DFT results

Crystal & Case & Functional & Remark & Reaction energy from separated reactants to separated products [eV] \\
\hline
O₂Ge-back-bonded Ge dangling bond near the GeO$_2$/Ge(001) interface of model 2 & 1.1 Å into the amorphous GeO2 from interface 1, total charge 0, reaction: Ge• + HCl → Ge-Cl + H & r2SCAN+rVV10 & one path at one site in one model; may include a change elsewhere in the stack; not checked against measurements & 0.93 \\
a Si dangling bond (backed by two O and one Si) near the interface of SiO2 on Si(111) & 1.4 Å into the amorphous SiO2 from interface 1, total charge 0, reaction: Si• + HCl → Si-Cl + H & HISS & one path at one site in one model; an end point may not be fully relaxed; not checked against measurements & -0.08 \\
As dangling bond (backed by three Ga) near the interface of HfO$_2$ on GaAs(110) & 1.2 Å into the GaAs from interface 2, the lower (110) face of GaAs against HfO2, total charge 0, reaction: As• + H2 → As-H + H & r²SCAN & one path at one site in one model; not checked against measurements & 1.67 \\